Computed values

- Cl at the Σ3 (112)[1-10] symmetric tilt grain boundary (coherent twin) in bcc W, substituting for W, 8.13 solute atoms per nm²: DFT-r2SCAN (remark: the solute changed the boundary's structure) min. Cl-W interatomic distance, d_min 2.47 Å, shortest Cl-Cl contact 2.74 Å, Bader charge of the Cl solute -0.75 e, expansion normal to the boundary relative to the clean boundary 0.01 Å